Calculated properties

crystal; space group; system; method; remark; principal ⁶⁹Ga hyperfine value (smallest in size) [MHz]; principal ⁶⁹Ga hyperfine value (middle in size) [MHz]; principal ⁶⁹Ga hyperfine value (largest in size) [MHz]
wurtzite GaN; -; (Al_Ga + B_Ga) complex, charge +1, spin 1/2, about Cs symmetry, nucleus: Ga with 4 N at 1.93 to 2.05 Å, 5.23 Å from the atom with the most spin, mean of 2 alike; HSE06 hybrid DFT; the isotropic part lacks core polarization; -4.95; -7.82; -7.85
zincblende GaAs; F-43m, No. 216; (Ga_As + S_As) complex, charge +1, spin 1, about Cs symmetry, nucleus: Ga with 1 Ga at 2.39 Å, 2 As at 2.47 Å and 1 S at 2.50 Å, 2.39 Å from the atom with the most spin; HSE06 hybrid DFT; "the ground state is unsure; the isotropic part lacks core polarization"; -77.1; -82.6; -84.4
ZnGaInO4; P2/m, No. 10; (W_In + Zn_Ga) complex, Ga and Zn ordered in rows, charge +1, spin 1/2, on the In site with 6 O at a mean 2.19 Å, about C1 symmetry, nucleus: Ga with 5 O at 1.86 to 2.12 Å, 3.64 Å from the atom with the most spin; HSE06 hybrid DFT; the isotropic part lacks core polarization; 30.6; 30.6; 34.8